compound  space group  functional  result
C₁₇H₁₀AgF₅N₄O₂  #2  r2SCAN+rVV10 shifted to the HSE06 gap  direct absorption edge (α = 1 μm⁻¹) 3.02 eV; calculated absorption threshold measured from the band-gap energy 0.20 eV; direct absorption edge (α = 10 μm⁻¹) 3.50 eV; 589 nm absorption coefficient due to k-conserving transitions 0.00 per μm; ideal solar conversion efficiency of a 0.5 micron thick PV cell without phonon-assisted absorption 4.4 %
BaSrCa₂Au  #123  r2SCAN  magnetization 0.013 T; electron spin polarisation at ε_F 0.0 %
PdPt₂Cu  #123  r2SCAN  CIELAB lightness 87; CIE 1976 a* coordinate 0.00; CIE b* 4; chroma in the CIE L*a*b* colour space 4
HfMoAs₄  #8  r2SCAN  elastic stiffness C46 15.6 GPa
C₁₁H₁₅N₃O₅  #4  r2SCAN+rVV10  cell volume per atom 9.1 A^3/atom
Na₂ZnCoF₇  #74  r2SCAN+U  effective mass of electrons 38.00 mₑ
Rb₂AgVS₄  #70  r2SCAN+rVV10 shifted to the HSE06 gap  calculated absorption threshold measured from the band-gap energy 0.15 eV; direct absorption edge (α = 10 μm⁻¹) 2.72 eV; 589 nm absorption coefficient due to k-conserving transitions 0.00 per μm; ideal solar conversion efficiency of a 0.5 micron thick PV cell without phonon-assisted absorption 11.4 %
Sr₂RhAg  #11  r2SCAN  rhodium 4d occupation number per atom 9.0; barycentre of the filled part of the Rh 4d band referenced to the Fermi energy -1.15 eV; silver 4d occupation number per atom 9.9; barycentre of the filled part of the Ag 4d band referenced to the Fermi energy -4.83 eV